1. amorphous Si–Zr–Ca–O–N (28.1 at.% Si, 7.7 at.% Zr, 2.7 at.% Ca, 35.6 at.% O and 25.8 at.% N): r2SCAN+rVV10 (remark: a learned potential made the glass; this method failed its lab check; its conductivities tend to be low) kAF (T = 300 K) 0.863 W m-1 K-1, thermal diffusivity at room temperature 0.429 mm²/s
2. amorphous Sb35Ge13Se27Te25: r2SCAN+rVV10 (remark: a learned potential made the glass; this method failed its lab check; its conductivities tend to be low) kAF (T = 300 K) 0.158 W m-1 K-1, thermal diffusivity at room temperature 0.124 mm²/s
3. glassy SiO2–MgO (94 mol% SiO2, 6 mol% MgO): r2SCAN+rVV10 (remark: a learned potential made the glass; this method failed its lab check; its conductivities tend to be low) kAF (T = 300 K) 0.912 W m-1 K-1, thermal diffusivity at room temperature 0.561 mm²/s
4. glassy In2O3–ZnO–GeO2 (22 mol% In2O3, 43.9 mol% ZnO, 34.1 mol% GeO2): r2SCAN+rVV10 (remark: a learned potential made the glass; this method failed its lab check; its conductivities tend to be low) kAF (T = 300 K) 0.721 W m-1 K-1, thermal diffusivity at room temperature 0.287 mm²/s
5. glassy As38S62 (at.%): r2SCAN+rVV10 (remark: a learned potential made the glass; this method failed its lab check; its conductivities tend to be low) kAF (T = 300 K) 0.192 W m-1 K-1, thermal diffusivity at room temperature 0.136 mm²/s
6. glassy Ge32As28Se40 (at.%): r2SCAN+rVV10 (remark: a learned potential made the glass; this method failed its lab check; its conductivities tend to be low) kAF (T = 300 K) 0.177 W m-1 K-1, thermal diffusivity at room temperature 0.123 mm²/s
7. amorphous In52Zn48 oxide: r2SCAN+rVV10 (remark: a learned potential made the glass; this method failed its lab check; its conductivities tend to be low) kAF (T = 300 K) 0.793 W m-1 K-1, thermal diffusivity at room temperature 0.304 mm²/s
8. glassy Ga2O3–In2O3–SnO2 (40.7 mol% Ga2O3, 22 mol% In2O3, 37.4 mol% SnO2): r2SCAN+rVV10 (remark: a learned potential made the glass; this method failed its lab check; its conductivities tend to be low) kAF (T = 300 K) 0.836 W m-1 K-1, thermal diffusivity at room temperature 0.328 mm²/s
9. glassy B61H23N16 (mass density 2.078 g cm⁻³): r2SCAN+rVV10 (remark: a learned potential made the glass; this method failed its lab check; its conductivities tend to be low) kAF (T = 300 K) 1.20 W m-1 K-1, thermal diffusivity at room temperature 0.532 mm²/s
10. amorphous Ge44Te32Se24: r2SCAN+rVV10 (remark: a learned potential made the glass; this method failed its lab check; its conductivities tend to be low) kAF (T = 300 K) 0.171 W m-1 K-1, thermal diffusivity at room temperature 0.127 mm²/s
11. amorphous Sb39Ge22Se39: r2SCAN+rVV10 (remark: a learned potential made the glass; this method failed its lab check; its conductivities tend to be low) kAF (T = 300 K) 0.154 W m-1 K-1, thermal diffusivity at room temperature 0.115 mm²/s
12. amorphous Zr65Ta29Hf6 oxide: r2SCAN+rVV10 (remark: a learned potential made the glass; this method failed its lab check; its conductivities tend to be low) kAF (T = 300 K) 0.904 W m-1 K-1, thermal diffusivity at room temperature 0.367 mm²/s
13. glassy In2O3–Al2O3–ZnO (46.7 mol% In2O3, 20 mol% Al2O3, 33.3 mol% ZnO): r2SCAN+rVV10 (remark: a learned potential made the glass; this method failed its lab check; its conductivities tend to be low) kAF (T = 300 K) 0.773 W m-1 K-1, thermal diffusivity at room temperature 0.305 mm²/s
14. glassy C0.7H0.3 (mass density 2.146 g cm⁻³): r2SCAN+rVV10 (remark: a learned potential made the glass; this method failed its lab check; its conductivities tend to be low) kAF (T = 300 K) 1.35 W m-1 K-1, thermal diffusivity at room temperature 0.724 mm²/s
15. glassy Hf0.6Lu0.4O0.72N0.72: r2SCAN+rVV10 (remark: a learned potential made the glass; this method failed its lab check; its conductivities tend to be low) kAF (T = 300 K) 0.736 W m-1 K-1, thermal diffusivity at room temperature 0.316 mm²/s
16. glassy Al2O3–HfO2–ZrO2–TiO2 (35.1 mol% Al2O3, 32.4 mol% HfO2, 21.6 mol% ZrO2, 10.8 mol% TiO2): r2SCAN+rVV10 (remark: a learned potential made the glass; this method failed its lab check; its conductivities tend to be low) kAF (T = 300 K) 0.969 W m-1 K-1, thermal diffusivity at room temperature 0.393 mm²/s
17. glassy Ge38Sb19Se43 (at.%): r2SCAN+rVV10 (remark: a learned potential made the glass; this method failed its lab check; its conductivities tend to be low) kAF (T = 300 K) 0.173 W m-1 K-1, thermal diffusivity at room temperature 0.122 mm²/s
18. glassy Al2O3–Nb2O5 (50 mol% Al2O3, 50 mol% Nb2O5): r2SCAN+rVV10 (remark: a learned potential made the glass; this method failed its lab check; its conductivities tend to be low) kAF (T = 300 K) 0.916 W m-1 K-1, thermal diffusivity at room temperature 0.408 mm²/s
19. amorphous Ta58Bi25Zn9Al8 oxide: r2SCAN+rVV10 (remark: a learned potential made the glass; this method failed its lab check; its conductivities tend to be low) kAF (T = 300 K) 0.658 W m-1 K-1, thermal diffusivity at room temperature 0.292 mm²/s
20. glassy ZnO–Ga2O3 (78 mol% ZnO, 22 mol% Ga2O3): r2SCAN+rVV10 (remark: a learned potential made the glass; this method failed its lab check; its conductivities tend to be low) kAF (T = 300 K) 0.808 W m-1 K-1, thermal diffusivity at room temperature 0.301 mm²/s
21. glassy SiO2–GeO2–Nb2O5–Ga2O3 (63.2 mol% SiO2, 21.8 mol% GeO2, 8.6 mol% Nb2O5, 6.3 mol% Ga2O3): r2SCAN+rVV10 (remark: a learned potential made the glass; this method failed its lab check; its conductivities tend to be low) kAF (T = 300 K) 0.671 W m-1 K-1, thermal diffusivity at room temperature 0.379 mm²/s
22. glassy C21H9N27Si43 (mass density 2.811 g cm⁻³): r2SCAN+rVV10 (remark: a learned potential made the glass; this method failed its lab check; its conductivities tend to be low) kAF (T = 300 K) 1.35 W m-1 K-1, thermal diffusivity at room temperature 0.649 mm²/s
23. amorphous Si66N34 at 2.551 g/cm³: r2SCAN+rVV10 (remark: a learned potential made the glass; this method failed its lab check; its conductivities tend to be low) kAF (T = 300 K) 0.899 W m-1 K-1, thermal diffusivity at room temperature 0.493 mm²/s
24. glassy Hf0.89Al0.11O1.75N0.13: r2SCAN+rVV10 (remark: a learned potential made the glass; this method failed its lab check; its conductivities tend to be low) kAF (T = 300 K) 0.841 W m-1 K-1, thermal diffusivity at room temperature 0.330 mm²/s